Calculated properties

crystal, space group, system, method, remark, volume [Å³/atom]
AuAgBr5, "C2/m, monoclinic", -, DFT (r2SCAN), "doubtful: the cells may differ in a second way, such as a distortion that only some of them made, so their differences needn't come from the stated change", 33.4
ordered WSTe0.75Se0.25, "Cm, monoclinic", -1.6% axial strain in the [010] direction, PET-MAD-S 1.6+D3(BJ) (machine-learned potential), -, 20.7